Calculated properties

Compound  Symmetry  Functional  Energy of mixing from Ca3MoO6 and Ca3WO6 in the R-3 structure [meV/atom]
rhombohedral Ca$_6$MoWO$_{12}$  R$\bar{3}$  r2SCAN  1.041